Simulation summary

At the GGA-PBEsol level, a sheet of BiTeCl (-0.8% uniaxial strain along a shortest lattice vector) shows an E_strained − E_unstrained of 0.473 meV atom⁻¹ and a uniaxial membrane stress (negative in compression) of -0.238 N/m.
According to SevenNet-0 (machine-learned potential), TiNbCu4 (F-43m) (+3% biaxial strain in the (001) plane) has an E_strained − E_unstrained of 9.884 meV atom⁻¹ and a half-trace of the in-plane stress tensor (compression negative) of 3.809 GPa.
According to SevenNet-l3i5 (machine-learned potential), ordered Mn3Sn0.5Ge0.5 (No. 123) (+1.5% [100] uniaxial strain, lateral dimensions fixed) (remark: not the ground state) has an E_strained − E_unstrained of 1.684 meV atom⁻¹ and a uniaxial stress (+ tensile, − compressive) of 2.582 GPa.
At the PET-OMAD-S (machine-learned potential) level, ordered Sn0.5Ge0.5O2 (No. 13) (-2.4% (100) biaxial strain) shows an E_strained − E_unstrained of 12.03 meV atom⁻¹ and a half-trace of the in-plane stress tensor (compression negative) of -7.774 GPa.
According to MACE-MPA-0 (machine-learned potential), Pt2NiGe2 (No. 38) (uniaxial strain ε = -0.5% along [100]) has an E_strained − E_unstrained of 0.171 meV atom⁻¹ and a uniaxial stress (+ tensile, − compressive) of -0.717 GPa.
At the WC level, Ag2PbO2 (No. 15) (uniaxial strain ε = -1% along [100]) shows an E_strained − E_unstrained of 0.182 meV atom⁻¹ and a uniaxial stress (+ tensile, − compressive) of -0.339 GPa.
According to PET-OMat-S+D3(BJ) (machine-learned potential), beta-Li3VO4 (-0.75% (001) biaxial strain) has an E_strained − E_unstrained of 0.524 meV atom⁻¹ and a half-trace of the in-plane stress tensor (compression negative) of -1.087 GPa.
At the MACE-MPA-0 (machine-learned potential) level, In7P5As2 (No. 160) (uniaxial strain ε = +2.4% along [0001]) shows an E_strained − E_unstrained of 4.427 meV atom⁻¹ and a uniaxial stress (+ tensile, − compressive) of 2.143 GPa.